Fr2NiH4 [I4/mmm] was studied in r²SCAN+rVV10, where its mean electron mass equals 0.48 electron masses. Cd2ZnSSe2 [Cmc21] (-2.4% uniaxial strain along [100]) was studied in r2SCAN, where its mean electron mass equals 0.13 electron masses. Within r2SCAN, Zr2N2Te [Immm] (remark: doubtful) is found to have a mean electron mass of 0.40 electron masses. Within PBEsol, CsKI2O6 [Pm] (-0.75% biaxial strain in the (001) plane) is found to have a mean electron mass of 0.48 electron masses.